Calculated properties

Within PBEsol on rescaled r2SCAN geometries, B trapped at a vacancy of C in WC (space group P-6m2) (B next to 6 W and 2 C, including the vacancy's formation, B taken from α-rhombohedral B, removed C referred to the pure element) (remark: not checked against measurements) is found to have a solution energy E_sol excluding zero-point energy of 0.73 eV.

Re_{Si} in Mo₃Si (space group Pm3̄n) (rich limits set by the pure elements or spontaneous vacancies, ignoring other compounds) was studied in RPBE on r2SCAN geometries (remark: not checked against measurements), where its Re impurity formation energy in the Mo-rich limit, referenced to bulk Re equals 0.63 eV and its Re impurity formation energy in the Si-rich limit, referenced to bulk Re equals 1.85 eV.

Within PBEsol on r2SCAN geometries, Os on B's site in TiB2 (space group P6/mmm) (rich limits set by the pure elements or spontaneous vacancies, ignoring other compounds) (remark: not checked against measurements; may not be converged with the cell's size) is found to have an Os impurity formation energy in the Ti-rich limit, referenced to bulk Os of 6.77 eV and an Os impurity formation energy in the B-rich limit, referenced to bulk Os of 8.46 eV.

Within r2SCAN meta-GGA, Sbᵢ in NbB₂ (space group P6/mmm) (remark: not checked against measurements; the ideal crystal is unstable in this method; it pushes an atom of B off its site) is found to have a Sb defect formation energy (reference: elemental bulk Sb) of 13.83 eV.

Within r2SCAN meta-GGA, an extra Y atom in amorphous Ti37Al27C36 (relaxed from the largest voids, mean over sites) (remark: not checked against measurements; a learned potential made the glass) is found to have a solution energy with respect to elemental bulk Y of -0.10 eV.

Pᵢ in CoSi₂ (space group Fm3̄m) (most stable site, P takes a site of Co and pushes that atom out, P next to 1 Co and 8 Si, host Co displaced off the lattice sites, P taken from P2 gas) was studied in r2SCAN+rVV10 on rescaled r2SCAN geometries (remark: not checked against measurements), where its solution energy E_sol excluding zero-point energy equals 0.01 eV and its ΔE_sol (with r2SCAN ZPE correction) equals 0.04 eV.

Zn_{Ir} in IrAl (space group Pm3̄m) was studied in RPBE on r2SCAN geometries (remark: not checked against measurements), where its solution energy of Zn relative to bulk Zn and bulk Ir equals 1.90 eV.

Within optB86b-vdW on r2SCAN geometries, Ag_{Os} in Os (space group P6₃/mmc) (remark: not checked against measurements) is found to have an Ag defect formation energy (reference: elemental bulk Ag) of 2.50 eV.

Ti_{Si} in RhSi (space group Pnma) (rich limits set by the pure elements or spontaneous vacancies, ignoring other compounds) was studied in optB86b-vdW on r2SCAN geometries (remark: not checked against measurements), where its Ti impurity formation energy in the Rh-rich limit, referenced to bulk Ti equals -0.62 eV and its Ti impurity formation energy in the Si-rich limit, referenced to bulk Ti equals 0.95 eV.

Within r2SCAN meta-GGA, one P atom captured by the Si monovacancy in TaSi₂ (space group P6₂22) (P next to 5 Ta and 7 Si, including the vacancy's formation, P taken from PH3 with release of H2, removed Si referred to the pure element) (remark: not checked against measurements) is found to have a solution energy E_sol excluding zero-point energy of 0.07 eV and a dissolution energy including zero-point vibrational energy of -0.12 eV.

Within HSE06 on r2SCAN geometries, an Tl atom dissolved interstitially in amorphous Al₂O₃ (charge +1, Fermi level at mid-gap, mean over cells' lowest sites) (remark: not checked against measurements; a learned potential made the glass; the glass settled further in some cells) is found to have a solution energy relative to a free thallium atom of -1.04 eV.

Within r2SCAN meta-GGA, an extra Co atom in amorphous Al2SiO5 (charge -1, Fermi level at mid-gap, mean over cells' lowest sites) (remark: not checked against measurements; a learned potential made the glass) is found to have a solution energy with respect to elemental bulk Co of 3.73 eV and a solution energy relative to a free cobalt atom of -0.89 eV.